In2AlAs3 [Cc] by DFT (PBEsol) -> density 5.072 g/cm³, mean distance to the nearest neighbour 2.517 Å, lattice constant a 7.278 Å, lattice constant b 12.62 Å, lattice constant c 7.277 Å, β of the conventional cell 109.4 °
AlSbO₂Se₂ [Cmmm, no. 65] by DFT (PBEsol) -> density 5.545 g/cm³, mean distance to the nearest neighbour 2.127 Å, lattice constant a 6.072 Å, lattice constant b 9.181 Å, lattice constant c 3.639 Å, mean distance from the Sb site to its 4 nearest neighbours 2.212 Å
GaNbCGe [P3m1, no. 156], P = 1.5 GPa by DFT (PBEsol) -> density 6.443 g/cm³, mean distance to the nearest neighbour 2.160 Å
Y₄GaAlAs₆ [P3m1, no. 156] by DFT (PBEsol) -> density 4.260 g/cm³, mean distance to the nearest neighbour 2.625 Å, lattice constant a 4.314 Å, lattice constant c 21.81 Å, mean distance from the Y site to its 4 nearest neighbours 2.731 Å
CdZnNb2O7 [C2] by DFT (PBEsol) -> density 5.016 g/cm³, mean distance to the nearest neighbour 1.901 Å, lattice constant a 6.587 Å, lattice constant b 9.054 Å, lattice constant c 5.358 Å, β of the conventional cell 99.81 °
ordered AlAs₀.₂₅Sb₀.₇₅ [Cmmm, no. 65] by r2SCAN meta-GGA -> density 5.443 g/cm³, mean distance to the nearest neighbour 2.883 Å, lattice constant a 6.957 Å, lattice constant b 13.92 Å, lattice constant c 3.454 Å, mean distance from the Al site to its 13 nearest neighbours 3.157 Å
NbRu₂Ag [Fm-3m, no. 225] by DFT (PBE) -> density 10.68 g/cm³, mean distance to the nearest neighbour 2.730 Å, lattice constant a 6.304 Å, mean distance from the Nb site to its 8 nearest neighbours 2.730 Å
ScAlO3 [R3m] by DFT (PBE) -> density 3.741 g/cm³, mean distance to the nearest neighbour 1.928 Å, lattice constant a 3.231 Å, lattice constant c 17.67 Å, mean distance from the Sc site to its 6 nearest neighbours 2.138 Å; vs measured: ScAlO3 (perovskite, Pnma): density 4.28 g/cm³
TaNb3Co8 [P3m1], spins alternating (11-20) planes by DFT (PBEsol) -> density 10.57 g/cm³, mean distance to the nearest neighbour 2.471 Å
Sc5In2N7 [C2/m], C2/m order with 48% unlike pairs by DFT (PBE) -> density 5.493 g/cm³, mean distance to the nearest neighbour 2.240 Å, lattice constant a 10.69 Å, lattice constant b 3.242 Å, lattice constant c 9.695 Å, β of the conventional cell 95.95 °
K₂PbSnF₆ [P4/mmm, no. 123] by r2SCAN meta-GGA -> density 4.081 g/cm³, mean distance to the nearest neighbour 2.529 Å, lattice constant a 4.729 Å, lattice constant c 9.428 Å, mean distance from the K site to its 12 nearest neighbours 3.341 Å
AuAgIn2Sn6 [C2] by DFT (PBEsol) -> density 8.389 g/cm³, mean distance to the nearest neighbour 2.846 Å, lattice constant a 6.604 Å, lattice constant b 11.84 Å, lattice constant c 6.318 Å, β of the conventional cell 91.81 °
Sn [Ia-3, no. 206] by DFT (PBEsol) -> density 6.325 g/cm³, mean distance to the nearest neighbour 2.843 Å, lattice constant a 7.930 Å, mean distance from the Sn site to its 4 nearest neighbours 2.844 Å; vs measured: Sn (white, tetragonal, I41/amd): density 7.31 g/cm³ (298 K)
ZrGe2SiO8 [P3m1] by DFT (PBEsol) -> density 2.458 g/cm³, mean distance to the nearest neighbour 1.699 Å, lattice constant a 5.703 Å, lattice constant c 9.417 Å, mean distance from the Zr site to its 4 nearest neighbours 1.931 Å
Ca2ZrTiO6 [P4mm] by DFT (PBEsol) -> density 4.084 g/cm³, mean distance to the nearest neighbour 2.023 Å, lattice constant a 3.899 Å, lattice constant c 8.432 Å, mean distance from the Ca site to its first shell of neighbours 2.721 Å
NbW₃S₄Se₄ [P3m1, no. 156] by PBE+D3(BJ) -> density 7.979 g/cm³, mean distance to the nearest neighbour 2.465 Å, lattice constant a 3.250 Å, lattice constant c 24.76 Å, mean distance from the Nb site to its 6 nearest neighbours 2.508 Å